r2SCAN gives ZnSeO3 (space group Pnma) (at 300 K) a frequency at 50% cumulative lattice thermal conductivity of 66 1/cm and a frequency at 90% cumulative lattice thermal conductivity of 307 1/cm.
r2SCAN predicts that high-pressure uranium trioxide (T = 300 K) has a frequency at 50% cumulative lattice thermal conductivity of 51 1/cm and a frequency at 90% cumulative lattice thermal conductivity of 266 1/cm.
r²SCAN+rVV10 gives P₂TeO₇ (space group P1̄) (T = 300 K) a frequency at 50% cumulative lattice thermal conductivity of 54 1/cm and a frequency at 90% cumulative lattice thermal conductivity of 246 1/cm.
r²SCAN+rVV10 predicts that BiGaTe (space group Pm) (T = 300 K) has a frequency at 50% cumulative lattice thermal conductivity of 27 1/cm and a frequency at 90% cumulative lattice thermal conductivity of 73 1/cm.
r2SCAN predicts that ordered Ga₀.₂₅Al₀.₇₅As (space group P4̄3m) (T = 300 K) has a frequency at 50% cumulative lattice thermal conductivity of 65 1/cm and a frequency at 90% cumulative lattice thermal conductivity of 122 1/cm.
r2SCAN gives lanthanum orthotellurate (space group P2₁2₁2₁) (T = 300 K) a frequency at 50% cumulative lattice thermal conductivity of 45 1/cm and a frequency at 90% cumulative lattice thermal conductivity of 97 1/cm.
r2SCAN gives barium tetragermanate-type BaSi₄O₉ (space group P321) (T = 300 K) a frequency at 50% cumulative lattice thermal conductivity of 79 1/cm and a frequency at 90% cumulative lattice thermal conductivity of 419 1/cm.
r²SCAN+rVV10 predicts that ordered Ga₀.₇₅Al₀.₂₅Se (space group P6₃mc) (T = 300 K) has a frequency at 50% cumulative lattice thermal conductivity of 58 1/cm and a frequency at 90% cumulative lattice thermal conductivity of 107 1/cm.